CuAl2 in I4/mcm, free-standing 0.6 nm diameter [100] nanowire, 12 atoms per repeat, as Al8Cu4, 300 K, current along the wire by r²SCAN (remark: not checked against measurements; partly reconstructed from the ideal cut) => conductance in the ballistic limit 3.64 G₀, ballistic conductance per unit cross-sectional area 0.982 ×10¹⁵ S/m², Sharvin conductance per unit area relative to the bulk value 1.06, conductivity relative to bulk at the same constant relaxation time 0.666